Simulation summary

- AgMnOTe (P4/nmm): r²SCAN plasma frequency ωp 3.63 eV, square root of the mean-square Fermi velocity 6.74 ×10⁵ m/s, ρ0λ product 27.3 ×10⁻¹⁶ Ω m², minimum unscreened plasma frequency 0.11 eV, Drude plasma energy (maximum over directions) 4.44 eV, resistivity × MFP along the best axis 18.2 ×10⁻¹⁶ Ω m²